{"compound": "(111) surface of BaF2", "system": "reaction Ba* + CO(g) → Ba(CO)* at a top Ba atom (originally bonded to 7 F), 1.48 nm² cell", "method": "r²SCAN+rVV10", "remark": "not checked against measurements", "reaction energy of the ligand's uptake [eV]": -0.19}
{"compound": "(100)-oriented CaO with a clean surface", "system": "reaction CaCl2* + TMEDA(g) → CaCl2(TMEDA)* (TMEDA = tetramethylethylenediamine) at a top Ca atom (originally bonded to 5 O), 1.37 nm² cell", "method": "RPBE//r²SCAN+rVV10", "remark": "not checked against measurements; a state may be metastable", "reaction energy of the ligand's uptake [eV]": 0.38}
{"compound": "(10-14) surface of MnCl2", "system": "reaction Mn* + NMe3(g) → Mn(NMe3)* at a top Mn atom (originally bonded to 5 Cl), 1.58 nm² cell", "method": "RPBE//r²SCAN+rVV10", "remark": "not checked against measurements", "reaction energy of the ligand's uptake [eV]": -0.31}
{"compound": "β-Si3N4(0001) with F and NH coverages of 6.0 and 6.0 nm⁻², respectively", "system": "reaction Si* + F* + HBr(g) → SiBr* + HF(g) at a top Si atom (originally bonded to 3 N and 1 F), 1.50 nm² cell", "method": "RPBE//r²SCAN+rVV10", "remark": "not checked against measurements", "reaction energy of the ligand's uptake [eV]": 0.79}
{"compound": "(100) surface of HfF4", "system": "reaction Hf(acnac)2* + F* + Hacnac(g) → Hf(acnac)3* + HF(g) (acnac = 4-iminopent-2-en-2-olate) at a top Hf atom (originally bonded to 6 F), 1.52 nm² cell", "method": "r²SCAN+rVV10", "remark": "not checked against measurements; a state may be metastable", "reaction energy of the ligand's uptake [eV]": 1.14}
{"compound": "amorphous SiO2 bearing 1.4 free OH groups per nm²", "system": "reaction Si(Me2amd)2* + H(Me2amd)(g) → Si(Me2amd)3* + H* (on O) (Me2amd = N,N'-dimethylacetamidinate) at a top Si atom (originally bonded to 4 O), 1.45 nm² cell", "method": "r²SCAN+rVV10", "remark": "not checked against measurements; a state may be metastable; another Si also takes a fifth neighbour, which the equation doesn't show; one patch of a glass that a learned potential made; the site is in a strained three-membered ring; the surface is metastable, as it has a lower form", "reaction energy of the ligand's uptake [eV]": 0.21}
{"compound": "(111) crystal plane of beta-phase PbF2, as a surface", "system": "reaction Pb* + F* + HCOOH(g) → Pb(HCOO)* + HF(g) at a top Pb atom (originally bonded to 7 F), 1.35 nm² cell", "method": "RPBE//r²SCAN+rVV10", "remark": "not checked against measurements; may include a rearrangement of the surface", "reaction energy of the ligand's uptake [eV]": 1.36}
{"compound": "GaN(0001):Cl (3 Cl per 4 top Ga)", "system": "reaction Ga(SCH3)* + Cl* + CH3SH(g) → Ga(SCH3)2* + HCl(g) at a top Ga atom (originally bonded to 3 N and 2 Cl), 1.05 nm² cell", "method": "rev-vdW-DF2//r²SCAN+rVV10", "remark": "not checked against measurements; a state may be metastable; the polar slab has an unscreened field", "reaction energy of the ligand's uptake [eV]": 0.12}
{"compound": "(110) surface of CuCl", "system": "reaction Cu(PEt3)* + PEt3(g) → Cu(PEt3)2* at a top Cu atom (originally bonded to 3 Cl), 1.60 nm² cell", "method": "r²SCAN+rVV10", "remark": "not checked against measurements; the whole slab distorted, so it may not be the real surface", "reaction energy of the ligand's uptake [eV]": -1.36}
{"compound": "(10-10) surface of LaCl3", "system": "reaction La(dmae)2* + Cl* + Hdmae(g) → La(dmae)3* + HCl(g) (dmae = 2-dimethylaminoethoxide) at a top La atom (originally bonded to 8 Cl), 1.96 nm² cell", "method": "rev-vdW-DF2//r²SCAN+rVV10", "remark": "not checked against measurements", "reaction energy of the ligand's uptake [eV]": 0.47}
{"compound": "α-AlF3(11-20)", "system": "reaction Al* + F* + SiI4(g) → AlI* + SiFI3(g) at a top Al atom (originally bonded to 5 F), 1.39 nm² cell", "method": "rev-vdW-DF2//r²SCAN+rVV10", "remark": "not checked against measurements", "reaction energy of the ligand's uptake [eV]": -0.12}
{"compound": "HfF4(100) with a single HfF4 unit added", "system": "reaction Hf* + F* + Ga(NMe2)3(g) → Hf(NMe2)* + GaF(NMe2)2(g) at the added Hf atom (originally bonded to 6 F), 1.52 nm² cell", "method": "r²SCAN+rVV10", "remark": "not checked against measurements", "reaction energy of the ligand's uptake [eV]": 0.04}
{"compound": "five-coordinate site of ScF3(100)", "system": "reaction Sc(C2H5)2* + F* + C2H6(g) → Sc(C2H5)3* + HF(g) at a top Sc atom (originally bonded to 5 F), 1.62 nm² cell", "method": "ωB97M-V//r²SCAN+rVV10", "remark": "not checked against measurements; includes a rearrangement of the surface", "reaction energy of the ligand's uptake [eV]": 3.20}
{"compound": "(100) surface of β-ZrF4 with one ZrF4 unit added", "system": "reaction Zr(acnac)* + F* + Hacnac(g) → Zr(acnac)2* + HF(g) (acnac = 4-iminopent-2-en-2-olate) at the added Zr atom (originally bonded to 6 F), 1.54 nm² cell", "method": "RPBE//r²SCAN+rVV10", "remark": "not checked against measurements", "reaction energy of the ligand's uptake [eV]": 0.15}
{"compound": "CoCl2(10-14) with one added CoCl2 unit", "system": "reaction CoH* + Cl* + H2(g) → CoH2* + HCl(g) at the added Co atom (originally bonded to 4 Cl), 1.49 nm² cell", "method": "HSE06-D3(BJ)//r²SCAN+rVV10", "remark": "not checked against measurements; a state may be metastable; another spin state is close in energy", "reaction energy of the ligand's uptake [eV]": 2.55}
{"compound": "(0001) surface of LaF3", "system": "reaction La(acnac)2* + F* + Hacnac(g) → La(acnac)3* + HF(g) (acnac = 4-iminopent-2-en-2-olate) at a top La atom (originally bonded to 9 F), 1.33 nm² cell", "method": "r²SCAN+rVV10", "remark": "not checked against measurements; a state may be metastable; crowded by its periodic images", "reaction energy of the ligand's uptake [eV]": 1.36}
{"compound": "clean SnO2(110) (rutile)", "system": "reaction Sn(Me2amd)2* + H(Me2amd)(g) → Sn(Me2amd)3* + H* (on O) (Me2amd = N,N'-dimethylacetamidinate) at a top Sn atom (originally bonded to 5 O), 1.29 nm² cell", "method": "r²SCAN+rVV10", "remark": "not checked against measurements; a state may be metastable; sensitive to the slab's thickness", "reaction energy of the ligand's uptake [eV]": 0.27}
{"compound": "adsorbate-free Y2O3(111) (bixbyite)", "system": "reaction Y(OCH3)2* + CH3OH(g) → Y(OCH3)3* + H* (on O) at a top Y atom (originally bonded to 5 O), 1.94 nm² cell", "method": "r²SCAN+rVV10", "remark": "not checked against measurements", "reaction energy of the ligand's uptake [eV]": -1.99}
{"compound": "fluorinated β-Ga2O3 (010) surface with an F coverage of 11.6 nm⁻²", "system": "reaction Ga(CF3COO)2* + F* + CF3COOH(g) → Ga(CF3COO)3* + HF(g) at a top Ga atom (originally bonded to 3 F and 2 O), 1.37 nm² cell", "method": "ωB97M-V//r²SCAN+rVV10", "remark": "not checked against measurements; a state may be metastable; the surface is metastable, as it has a lower form", "reaction energy of the ligand's uptake [eV]": 0.23}
{"compound": "SnF4(001)", "system": "reaction Sn(CF3COO)* + F* + CF3COOH(g) → Sn(CF3COO)2* + HF(g) at a top Sn atom (originally bonded to 6 F), 1.65 nm² cell", "method": "RPBE//r²SCAN+rVV10", "remark": "not checked against measurements; a state may be metastable", "reaction energy of the ligand's uptake [eV]": 0.02}
{"compound": "surface-fluorinated monoclinic ZrO2(-111) (F coverage: 18.0 atoms/nm²)", "system": "reaction Zr(NMe2)2* + F* + Ga(NMe2)3(g) → Zr(NMe2)3* + GaF(NMe2)2(g) at a top Zr atom (originally bonded to 6 F; already out on the surface, 6.4 Å from its lattice site), in a rebuilt form of the surface, 1.33 nm² cell", "method": "HSE06-D3(BJ)//r²SCAN+rVV10", "remark": "not checked against measurements; includes a rearrangement of the surface; the last uptake includes an O atom's return to its site; the surface has many rebuilt forms, and lower ones may exist; the surface is metastable, as it has a lower form", "reaction energy of the ligand's uptake [eV]": 0.61}
{"compound": "glassy GaF3", "system": "reaction Ga(C2H5)* + F* + Zn(C2H5)2(g) → Ga(C2H5)2* + ZnF(C2H5)(g) at a top Ga atom (originally bonded to 5 F), 1.39 nm² cell", "method": "ωB97M-V//r²SCAN+rVV10", "remark": "not checked against measurements; a state may be metastable; one site of one small amorphous model", "reaction energy of the ligand's uptake [eV]": 0.53}
{"compound": "(110) surface of α-PdCl2", "system": "reaction Pd* + DME(g) → Pd(DME)* (DME = 1,2-dimethoxyethane) at a top Pd atom (originally bonded to 4 Cl), 1.55 nm² cell", "method": "RPBE//r²SCAN+rVV10", "remark": "not checked against measurements; a state may be metastable", "reaction energy of the ligand's uptake [eV]": 1.17}
{"compound": "fluorinated α-Al2O3(0001) with 10.2×10¹⁴ F/cm²", "system": "reaction Al* + F* + CH4(g) → Al(CH3)* + HF(g) at a top Al atom (originally bonded to 3 F and 3 O), in a rebuilt form of the surface, 1.37 nm² cell", "method": "RPBE//r²SCAN+rVV10", "remark": "not checked against measurements; a state may be metastable; the surface has many rebuilt forms, and lower ones may exist", "reaction energy of the ligand's uptake [eV]": 1.71}